Calculated properties

## amorphous 3:1:1 indium-gallium-zinc oxide, O atom (bonded to 2 In and 1 Zn; 3.43 Å from the defect) at an O vacancy holding two H (charge +2; as one H on metal and a hydroxyl; the missing O was bonded to 1 In and 2 Ga; nearest metals Ga at 1.9 Å, Ga at 2.2 Å, In at 2.8 Å, In at 3.4 Å and In at 3.5 Å)
HSE06 on r2SCAN geometries results
remark: such values missed their lab check; a learned potential made the glass
quadrupole coupling C_Q of ¹⁷O: 5.30 MHz

## amorphous In-Ga-Zn oxide (In:Ga:Zn = 1:4:1), O atom (bonded to 1 In and 2 Ga at 1.86 to 2.13 Å), defect-free, quenched sample 5
LAK on r2SCAN geometries results
remark: such values missed their lab check; a learned potential made the glass
quadrupole coupling C_Q of ¹⁷O: 4.82 MHz

## underdense amorphous InGaZnO4 of density 5.53 g/cm³, O atom (bonded to 2 In and 1 Ga; 2.68 Å from the defect) at interstitial H (charge +1; as a hydroxyl; nearest metals In at 2.7 Å, In at 2.8 Å, In at 3.0 Å, Ga at 3.2 Å and Ga at 3.3 Å)
HSE06 on r2SCAN geometries results
remark: such values missed their lab check; a learned potential made the glass; includes a lasting rearrangement of the glass
quadrupole coupling C_Q of ¹⁷O: 5.19 MHz

## amorphous In-Ga-Zn oxide (In:Ga:Zn = 1:2:1), O atom (bonded to 1 In, 1 Ga and 1 Zn; 3.28 Å from the defect) at interstitial H (charge -1; as H on metal; nearest metals Ga at 1.6 Å, Zn at 2.1 Å, In at 2.8 Å, Zn at 3.0 Å and Zn at 3.2 Å)
r²SCAN results
remark: such values missed their lab check; a learned potential made the glass; usually not the lowest form at this charge
quadrupole coupling C_Q of ¹⁷O: 5.28 MHz
field-gradient asymmetry η: 0.18

## a-GaZnO (Ga:Zn = 1:1), O atom (neighbours Ga at 1.79 Å (which has 4 O), Zn at 1.92 Å (4 O), Zn at 2.05 Å (5 O); 2.67 Å from the defect) at interstitial H (charge -1; as H on metal; nearest metals Ga at 1.6 Å, Zn at 1.7 Å, Zn at 2.7 Å, Ga at 2.7 Å and Ga at 3.2 Å)
r²SCAN results
remark: such values missed their lab check; a learned potential made the glass; usually not the lowest form at this charge; includes a lasting rearrangement of the glass; the sign means little, as η is near 1
quadrupole coupling C_Q of ¹⁷O: -3.94 MHz
field-gradient asymmetry η: 0.93

## a-InZnO (In:Zn = 2:1), O atom (bonded to 4 In; to 3 In without the defect; 3.67 Å from the defect) at an O vacancy holding one H (charge -1; as H on metal; the missing O was bonded to 2 In and 2 Zn; nearest metals Zn at 2.1 Å, Zn at 2.2 Å, In at 2.5 Å, In at 2.5 Å and In at 3.2 Å)
r²SCAN results
remark: such values missed their lab check; a learned potential made the glass; the structure isn't a minimum in HSE06; it may ionize in a larger cell; metals trap two of the electrons, and in HSE06 such forms are almost never as stable as charge +1; includes a lasting rearrangement of the glass
quadrupole coupling C_Q of ¹⁷O: 2.83 MHz
field-gradient asymmetry η: 0.82

## amorphous In-Ga oxide (In:Ga = 1:1), O atom (neighbours Ga at 1.82 Å (which has 4 O), Ga at 2.00 Å (4 O), In at 2.16 Å (6 O), In at 2.31 Å (6 O); 2.33 Å from the defect) at an O vacancy holding one H (charge +1; as H on metal; the missing O was bonded to 1 In and 2 Ga; nearest metals Ga at 1.9 Å, In at 2.2 Å, Ga at 2.4 Å, Ga at 2.9 Å and Ga at 3.5 Å)
LAK on r2SCAN geometries results
remark: such values missed their lab check; a learned potential made the glass
quadrupole coupling C_Q of ¹⁷O: -3.37 MHz
field-gradient asymmetry η: 0.17

## a-InGaO (In:Ga = 2:1), O atom (bonded to 3 Ga at 1.83 to 2.22 Å), defect-free, quenched sample 6
r2SCAN with semicore states results
remark: such values missed their lab check; a learned potential made the glass
quadrupole coupling C_Q of ¹⁷O: 5.22 MHz

## a-InZnO (In:Zn = 1:1), O atom (bonded to 2 In and 2 Zn; 2.86 Å from the defect) at an O vacancy with one H 2.0 Å away (charge -1; as H on metal; the missing O was bonded to 1 In and 3 Zn; the metals nearest to the vacant site are In at 1.6 Å, Zn at 1.9 Å, Zn at 2.1 Å, Zn at 2.6 Å and Zn at 3.3 Å)
LAK on r2SCAN geometries results
remark: such values missed their lab check; a learned potential made the glass; it may ionize in a larger cell; metals trap two of the electrons, and in HSE06 such forms are almost never as stable as charge +1
quadrupole coupling C_Q of ¹⁷O: 1.20 MHz

## a-GaZnO (Ga:Zn = 5:1), O atom (bonded to 3 Ga; 2.73 Å from the defect) at an O vacancy with one H 2.1 Å away (charge -1; as H on metal; the missing O was bonded to 3 Ga; the metals nearest to the vacant site are Ga at 1.5 Å, Ga at 1.6 Å, Ga at 2.1 Å, Ga at 3.2 Å and Zn at 3.3 Å)
r²SCAN results
remark: such values missed their lab check; a learned potential made the glass; metals trap two of the electrons; the sign means little, as η is near 1
quadrupole coupling C_Q of ¹⁷O: 5.47 MHz
field-gradient asymmetry η: 0.96

## amorphous In-Ga-Zn oxide (In:Ga:Zn = 5:1:6), O atom (bonded to 1 In and 3 Zn; 3.01 Å from the defect) at interstitial H (charge -1; as H on metal; nearest metals Zn at 1.7 Å, In at 1.9 Å, Zn at 2.2 Å, Zn at 3.3 Å and Zn at 3.3 Å)
LAK on r2SCAN geometries results
remark: such values missed their lab check; a learned potential made the glass; usually not the lowest form at this charge
quadrupole coupling C_Q of ¹⁷O: -1.16 MHz

## amorphous 4:1:1 indium-gallium-zinc oxide, O atom (bonded to 2 In and 1 Ga; 3.20 Å from the defect) at an O vacancy with one H 3.5 Å away (charge -1; as H on metal; the missing O was bonded to 2 In and 1 Ga; the metals nearest to the vacant site are In at 1.7 Å, In at 1.8 Å, In at 2.1 Å, In at 3.0 Å and In at 3.6 Å)
r²SCAN results
remark: such values missed their lab check; a learned potential made the glass; it may ionize in a larger cell; metals trap two of the electrons, and in HSE06 such forms are almost never as stable as charge +1
quadrupole coupling C_Q of ¹⁷O: 4.63 MHz
field-gradient asymmetry η: 0.73

## amorphous Ga-Zn oxide (Ga:Zn = 1:2), O atom (bonded to 3 Ga; 3.81 Å from the defect) at interstitial H (charge -1; as a hydroxyl; nearest metals Ga at 2.5 Å, Zn at 2.6 Å, Zn at 2.7 Å, Zn at 2.8 Å and Ga at 2.8 Å)
HSE06 on r2SCAN geometries results
remark: such values missed their lab check; a learned potential made the glass; metals trap two of the electrons, and in HSE06 such forms are almost never as stable as charge +1
quadrupole coupling C_Q of ¹⁷O: 6.09 MHz

## amorphous In-Ga-Zn oxide (In:Ga:Zn = 1:1:4), O atom (bonded to 1 In, 1 Ga and 1 Zn; 3.42 Å from the defect) at interstitial H (charge -1; as a hydroxyl; nearest metals Zn at 2.4 Å, Ga at 2.6 Å, Zn at 2.6 Å, Ga at 2.7 Å and Zn at 2.8 Å)
r²SCAN results
remark: such values missed their lab check; a learned potential made the glass; the structure isn't a minimum in HSE06; it may ionize in a larger cell; metals trap two of the electrons, and in HSE06 such forms are almost never as stable as charge +1; includes a lasting rearrangement of the glass
quadrupole coupling C_Q of ¹⁷O: 5.16 MHz
field-gradient asymmetry η: 0.42

## amorphous In-Ga oxide (In:Ga = 1:5), O atom (bonded to 3 Ga; 2.63 Å from the defect) at an O vacancy holding one H (charge -1; as H on metal; the missing O was bonded to 1 In and 2 Ga; nearest metals Ga at 1.8 Å, In at 2.1 Å, Ga at 2.1 Å, Ga at 3.4 Å and Ga at 3.6 Å)
HSE06 on r2SCAN geometries results
remark: such values missed their lab check; a learned potential made the glass; metals trap two of the electrons, and in HSE06 such forms are almost never as stable as charge +1
quadrupole coupling C_Q of ¹⁷O: 4.51 MHz

## amorphous 2:1:2 indium-gallium-zinc oxide, O atom (bonded to 2 In and 2 Zn at 2.03 to 2.18 Å), defect-free, quenched sample 5
r2SCAN with semicore states results
remark: such values missed their lab check; a learned potential made the glass
quadrupole coupling C_Q of ¹⁷O: -3.03 MHz